First-principles data

[DFT (LDA)] (110) ordered PbS0.5Se0.5 surface (P4/mmm, #123), 9.0 Å thin film (remark: doubtful: it includes the strain energy of another functional's geometry): specific surface energy = 0.38 J/m2
[SevenNet-l3i5+D3(BJ) (machine-learned potential)] beta-Si3N4 (P63/m), (0001) surface, 5.9 Å film: specific surface energy = 3.00 J/m2; vs experiment: Si3N4 (phase not stated): mean surface energy = 1.8 J/m² (clean powder)
[DFT (LDA)] (11-20) ilmenite-type zinc metagermanate surface (R-3, #148), 7.6 Å thin film (remark: doubtful: it includes the strain energy of another functional's geometry): specific surface energy = 1.61 J/m2
[DFT (PBE)] (11-20) InBP2 surface (R3m, #160), 5.5 Å thin film: specific surface energy = 0.06 J/m2
[DFT (PBE)] (11-20) CoAuIn4 surface (R-3m, #166), 4.5 Å thin film: specific surface energy = 0.68 J/m2
[optB86b-vdW] delta′-Ti2N (I41/amd), (001) surface, 4.4 Å film (remark: doubtful: it includes the strain energy of another functional's geometry): specific surface energy = 2.02 J/m2
[DFT (PBEsol)] (001) antipolar orthorhombic hafnium oxide surface, 10.1 Å thin film: specific surface energy = 1.81 J/m2
[DFT (PBEsol)] (100) Si2CGe surface (Pmn2_1, #31), 8.5 Å thin film: specific surface energy = 1.21 J/m2
[MEAM (force field)] (110) bcc niobium surface, 7.0 Å thin film: specific surface energy = 2.31 J/m2; vs experiment: Nb (Im-3m): mean surface energy = 2.21 J/m² (at melting point, in vacuum, zero creep)
[BLYP] KHg2 (Imma), (100) surface, 10.2 Å film (remark: doubtful: it includes the strain energy of another functional's geometry): specific surface energy = 0.07 J/m2
[WC] Cd3ZnSSe3 (Cm), (010) surface, 8.3 Å film (remark: doubtful: it includes the strain energy of another functional's geometry): specific surface energy = 0.31 J/m2
[PET-MAD-S 1.6 (machine-learned potential)] (010) ordered Al0.25Ga0.75As surface (Cm, #8), 7.9 Å thin film: specific surface energy = 0.65 J/m2
[DFT (PBE)] (11-20) Al3N2As surface (P3m1, #156), 4.9 Å thin film (remark: doubtful: it includes the strain energy of another functional's geometry): specific surface energy = 0.75 J/m2
[DFT (LDA)] (0001) hexagonal germanium dioxide surface, 7.6 Å thin film (remark: doubtful: it includes the strain energy of another functional's geometry): specific surface energy = 1.01 J/m2
[rigid-ion Morse (force field)] GeSiO4 (P21/c), (001) surface, 4.7 Å film: specific surface energy = 1.69 J/m2
[r2SCAN+rVV10] (0001) ScInO3 surface (R-3, #148), 18.9 Å thin film: specific surface energy = 1.57 J/m2